First-principles data

| Compound | Symmetry | System | Method | Remark | Adsorption energy difference (H2O minus NH3) at a metal or metalloid cation site [eV] |
|---|---|---|---|---|---|
| Ni3(AsO4)2 | Cmce | (130) surface | r2SCAN+U | with the H2O and NH3 split | -0.08 |
| monoclinic Ba5SrO6 | C2/m | (131) surface plane | r2SCAN | with the H2O and NH3 split | -0.99 |
| monoclinic NiTeO4 | P2_1/c | (11-1) surface plane | r2SCAN | with the H2O and NH3 split | -0.19 |